Computed values

| formula | symmetry | case | theory | remark | result |
|---|---|---|---|---|---|
| α-Al2O3 | R-3c | C on O's site next to interstitial H, charge 0, C1 symmetry, local vibrational mode: the highest of 2, mainly a stretch of C-H | r²SCAN | - | H→D isotope shift of the defect's harmonic vibrational frequency -843.1 1/cm; harmonic H/D frequency ratio with the defect's H replaced by D 1.365; harmonic vibrational frequency shift on substituting ¹³C for the defect's ¹²C -8.5 1/cm |
| substitutional I at the Mo site 0.1 Å below the Mo/Si-terminated (110) surface of tetragonal MoSi2 | - | relaxed I position: off-site | rev-vdW-DF2 | metastable, as the impurity lies lower away from the site | height h of I above the top atoms of the bare surface 1.92 Å; off-site relaxation distance of iodine 2.02 Å; distance between I and the closest Si atom 3.25 Å; net Bader charge of I -0.38 e; maximum displacement of the host atoms 0.10 Å |
| amorphous InGaZnO4 | - | O atom (bonded to 4 Zn; 3.04 Å from the defect) at interstitial H (charge +1; as a hydroxyl; nearest metals Zn at 2.4 Å, In at 2.7 Å, In at 2.9 Å, Zn at 2.9 Å and In at 2.9 Å) | HSE06 on r²SCAN geometries | such values missed their lab check; a learned potential made the glass; includes a lasting rearrangement of the glass | C_Q (e²qQ/h) of ¹⁷O 2.66 MHz |
| aqueous-phase Si–N bond cleavage by H2O, assisted by H3PO4, at the Si(OH)2-NH linkage of the ring Si(OH)2NH(SiH2NH) (cluster model of silicon nitride) | - | associative pathway, 3 additional explicit waters, etchant concentration 1 mol/L | PBE0-D3(BJ)/SMD//B3LYP-D4 | this method missed its lab check | ΔG of the reactant complex vs. separated reactants (25 °C) -4.9 kJ/mol; G(TS1) − G(separated reactants) for Si–O formation at 25 °C 10.8 kJ/mol; Gibbs free energy at 25 °C of adduct intermediate Int1 referenced to the infinitely separated reactants -30.2 kJ/mol; relative Gibbs energy of the adduct INT2 (25 °C, separated reactants as zero) -23.4 kJ/mol; ΔG(TS2, Si–N cleavage + 2 H transfers) vs. separated reactants at 25 °C -25.2 kJ/mol; product-complex free energy at 25 °C, referenced to the free reactants -107.4 kJ/mol |
| reaction MoOCl4(g) + 2 HCHO(g) → Mo(s) + CO2(g) + CO(g) + 4 HCl(g) | - | - | rev-vdW-DF2 | this method missed its lab check, putting depositions too far uphill | reaction energy from total electronic energies 0.86 eV; ΔG_rxn (200 °C, each gas at 1 bar) -1.24 eV; ΔG_rxn (300 °C, each gas at 1 bar) -1.62 eV; ΔG_rxn (400 °C, each gas at 1 bar) -2.01 eV |
| second intermediate for Si-N bond breaking in wet etching of silicon nitride by aqueous HF2⁻ (cluster model Si(NH2)2(OH)-N(SiH3)2) | - | 3 further explicit waters, etchant at 1 mol/L, associative path; at this point: adduct | ωB97M-V/SMD//B3LYP-D4 | - | WBI of the Si–N bond to the leaving group 0.63; IAO-derived charge of the silicon center 1.78 e; IAO atomic charge on the departing N atom -1.34 e; WBI(Si–F, new bond) 0.48 |
| diffusion of the O vacancy along the Σ5 (210)[001] symmetric tilt grain boundary in rock-salt MgO | - | net charge 0 e | PBEsol | not checked against measurements; not relaxed in its magnetic state | E_m along [001] 2.61 eV; E_m along [1-20] 2.87 eV; minimum migration barrier over directions, relative to the bulk value -1.64 eV; migration barrier in the easiest direction minus the bulk's, plus the segregation energy -2.22 eV |
| bixbyite In2O3 | Ia-3 | interstitial N, charge +2, C1 symmetry, local vibrational mode: the 2nd highest of 3, an asymmetric O-N-O stretch | RPBE at r²SCAN's lattice | its lab check passed, but had no case like this | ν_harm 954 1/cm |
| monoclinic β-Ga2O3 (C2/m) with 1.67% of the O atoms replaced by Cl (9.5×10²⁰ cm⁻³) | - | periodic array of neutral dopants, site beside 3 Ga (1 of them tetrahedral), at the undoped r2SCAN lattice, no spin-orbit coupling | HSE06 on r²SCAN geometries | not checked against measurements | penetration of the Fermi level into the conduction band 1.062 eV |
| an isolated pair of neutral Fe and Hf atoms | - | lowest electronic state found, relative to the separate atoms | scalar-relativistic Hartree-Fock | not checked against measurements | potential energy of interaction with the atoms 0.3 Å apart 10257.8 eV; potential energy of interaction with the atoms 0.35 Å apart 6802.0 eV; potential energy of interaction with the atoms 0.4 Å apart 4592.2 eV; potential energy of interaction with the atoms 0.45 Å apart 3181.7 eV; potential energy of interaction with the atoms 0.5 Å apart 2267.2 eV; potential energy of interaction with the atoms 0.6 Å apart 1218.0 eV |
| N2O over Ir(111) partly covered by a (2×2) O adlayer of one-quarter monolayer in fcc threefold hollows | - | coverage 0.98 per nm², reacted: split into N2 (on Ir) and O (on Ir), 1 N-O bond opened | vdW-DF2 | not checked against measurements; other products may be lower | reaction energy for chemisorption from the gas, with reaction at the surface (negative = exothermic) -1.91 eV |
| the aqueous cleavage of the Si-O bond of Si(OH)3-OSi(OH)3 (a cluster model of SiO2) by OH⁻ | - | 4 further explicit waters, etchant at 1 mol/L, associative path | PBE0-D3(BJ)/SMD//B3LYP-D4 | this method missed its lab check; the change with temperature is unreliable | log10 of the Eyring rate constant per bond (s⁻¹) at 80 °C and 1 M etchant 2.7 |